With DFT-PBEsol, we obtain for In3PAs2(11-20) surface (#156) (4.3 Å slab) a surface formation energy of 0.5 J m⁻².

With DFT-PBEsol, we obtain for an Al-on-Cd substitution in HCdOCl (#186) (sublattice concentration 1/8) (remark: doubtful) a substitutional energy of -1.6 eV.

Calculations on a two-dimensional structure of HfZrS2Se2 (#12) (2 layers thick) with HSE06@PBE yield a valence band maximum below the vacuum level of 6.1 eV.

Calculations on Mg3ZnSe2S2 (Cm) with HSE06@PBE yield a calculated bandgap energy of 3.3 eV.

With LAK, we obtain for the (001) surface of scheelite-type YAsO4 (I41/a) (11.1 Å film) an EA of 3.1 eV.

With DFT-PBE, we obtain for a neutral Nb monovacancy in Ti2NbN3 (#71) (30 atoms/cell) an average nearest-neighbor outward relaxation at the defect site of 0.023 Å and a largest displacement of a host atom of 0.150 Å.

With MACE-MPA-0 (machine-learned potential), we obtain for alpha-NaN3(100) surface (8.9 Å slab) (remark: doubtful) a surface formation energy of 0.3 J m⁻².

Calculations on RhNiAl2(110) surface (#123) (8.3 Å slab) with optB88-vdW yield a N(E) within ~0.2 eV of EF of 0.392 states/eV per atom.

Calculations on a neutral Mo monovacancy (site 3 of 3) in Mo3ReTe8 (#25) (24-atom cell, chemical potentials of the pure elements) with PET-OMat-S (machine-learned potential) (remark: doubtful: it includes the strain energy of another functional's geometry) yield a defect formation enthalpy ΔHf of 2.7 eV.

Calculations on HfTiGe2Si2 (#5) with PET-OMAD-S (machine-learned potential) yield a cell volume per atom of 16 Å3/atom.

With DFT (LDA), we obtain for LaYO3(010) surface (#11) (3.7 Å slab) a valence band maximum below the vacuum level of 4.9 eV.

With DFT-PBEsol, we obtain for Hg3SeTe2(11-20) surface (#156) (9.1 Å slab) an average nearest-neighbor distance of 2.687 Å, a vertical distance between the film's topmost and bottommost nuclei of 7.535 Å and a shortest interatomic distance of 2.593 Å.